{"compound": "Co4SiGe3", "space_group": "Cm", "system": "(010) surface, 3.6 Å film", "method": "PBE", "density of states within about 0.2 eV of the Fermi level [states/eV per atom]": 0.857}
{"compound": "LaLuF6", "space_group": "P2/m, no. 10", "system": "Hf-for-La substitution, 1/4 substitution", "method": "PBEsol", "net spin moment of the cell [μB]": 1, "largest spin moment on one atom [μB]": 0.303}